Simulation summary

| formula | case | functional | remark | result |
|---|---|---|---|---|
| monoclinic HfO2 | H_{i}–W_{Hf}, charge +1, spin 1, about C1 symmetry, nucleus: Hf with 7 O at 2.03 to 2.27 Å, 3.45 Å from the atom with the most spin | DD-PBE0 on HSE06 geometries | - | net spin within the atom's Voronoi cell 0.003 electrons |
| bare Ge(100) in the p(2×2) buckled-dimer reconstruction | N atom (in C6H14N; bonded to 2 C, and to Ge of the surface) of the adsorbed product of the step SiH3(NiPr2) → SiH3* + NiPr2*, coverage 0.78 per nm² | r2SCAN ΔSCF on r2SCAN+rVV10 geometries | not checked against measurements; the product may have lower forms | ΔE_B(N 1s) relative to gaseous SiH3(NiPr2) (reference N bound to 2 C and Si) -1.31 eV; N 1s initial-state shift with respect to N bound to 2 C and Si in the gas-phase SiH3(NiPr2) molecule 0.95 eV; relaxation part of the N 1s core-level binding-energy shift relative to N with 2 C and Si neighbors in isolated gas-phase SiH3(NiPr2) -2.26 eV |